DFT results

Compound, Space group, Theory, Result
Ag2Ir2O5, Cmcm, r²SCAN, magnetization M 0.00 Bohr magnetons per atom
Bi4Ni3S9 (bismuth nickel sulfide), C2/m, r2SCAN+rVV10, ΔHf -0.42 eV atom⁻¹
2H-BaMnO3, P63/mmc, r2SCAN+U, bulk modulus K 93 GPa
CaMgFeTe3 (calcium magnesium iron telluride), P2_1/m, r²SCAN, volume per atom 31.0 Å^3/atom